When Hg3Zn3Se5Te (P3m1) is calculated with PBEsol (remark: without LO-TO splitting), the ω<sub>max</sub>(Γ) is 224 1/cm.
We ran PET-OMat-S+D3(BJ) (machine-learned potential) on ordered Sc<sub>0.4</sub>In<sub>0.4</sub>Al<sub>0.2</sub>N (R-3m) and found that its Voigt–Reuss–Hill shear modulus is 116.2 GPa, its Hill-averaged Young's modulus is 291.7 GPa, its elastic stiffness constant C<sub>11</sub> is 376.1 GPa, its elastic stiffness constant C<sub>12</sub> is 132.1 GPa, its elastic stiffness constant C<sub>13</sub> is 93.53 GPa and its elastic stiffness constant C<sub>33</sub> is 395.3 GPa.
When ordered Si<sub>0.5</sub>Ge<sub>0.5</sub> (P6<sub>3</sub>mc) is calculated with LDA, the volume is 21.1 Å³ per atom.
We ran r2SCAN on ordered Cd<sub>0.5</sub>Zn<sub>0.5</sub>Te (Pmm2) (biaxially strained by -1% in the (001) plane) (remark: without LO-TO splitting) and found that its ω<sub>max</sub>(Γ) is 191 1/cm.
We ran PBEsol on TiVNi (I4mm) and found that its electronic DOS in a window of about ±0.2 eV centered on the Fermi energy is 1.087 states/eV per atom, its average electron speed at the Fermi level is 2.345 10⁵ m/s, its Voigt–Reuss–Hill shear modulus is 45.40 GPa, its Hill-averaged Young's modulus is 125.2 GPa, its elastic stiffness constant C<sub>11</sub> is 235.5 GPa and its elastic stiffness constant C<sub>12</sub> is 99.67 GPa.
When ScLaRu<sub>2</sub>Sn<sub>2</sub> (P4mm) is calculated with MACE-MPA-0 (machine-learned potential) (remark: without LO-TO splitting), the ω<sub>max</sub>(Γ) is 192 1/cm.
We ran PBEsol on Au<sub>2</sub>ZnSnTe<sub>4</sub> (I-42m) and found that its electronic DOS in a window of about ±0.2 eV centered on the Fermi energy is 0.199 states/eV per atom.
We ran PBEsol+DMFT on Rh<sub>2</sub>Al<sub>3</sub> (I4/mmm) and found that its maximum long-time d-shell magnetic moment in the paramagnetic phase is 0.077 μ_B, its maximum instantaneous local moment of a d shell is 1.119 μ_B and its quasiparticle mass renormalization is 1.089.